amorphous InGaZnO4 of low density (5.24 g/cm³), O atom (bonded to 1 Ga and 2 Zn at 1.84 to 2.09 Å), defect-free, quenched sample 1 by LAK on r²SCAN geometries (remark: such values missed their lab check; a learned potential made the glass) → ¹⁷O NMR quadrupolar coupling parameter C_Q 3.60 MHz